Simulation summary

amorphous InGaZnO_x (In/Ga/Zn molar ratio 10/1/1), O atom (neighbours Ga at 1.87 Å (which has 4 O), In at 2.09 Å (5 O), In at 2.10 Å (4 O); 2.35 Å from the defect) at an O vacancy (charge 0; the missing O was bonded to 3 In; nearest metals In at 1.7 Å, In at 2.1 Å, In at 2.1 Å, In at 3.1 Å and In at 3.6 Å) by HSE06 on r2SCAN geometries (remark: such values missed their lab check; a learned potential made the glass) => nuclear quadrupole coupling constant C_Q of ¹⁷O 4.55 MHz, quadrupolar asymmetry parameter η<sub>Q</sub> 0.12
amorphous InGaZnO_x (In/Ga/Zn molar ratio 4/2/3), O atom (bonded to 2 In and 1 Ga; 2.88 Å from the defect) at an O vacancy holding two H (charge 0; as two H on metals; the missing O was bonded to 3 In; nearest metals In at 2.0 Å, In at 2.2 Å, In at 2.3 Å, Ga at 3.0 Å and Zn at 3.1 Å) by LAK on r2SCAN geometries (remark: such values missed their lab check; a learned potential made the glass) => nuclear quadrupole coupling constant C_Q of ¹⁷O 4.20 MHz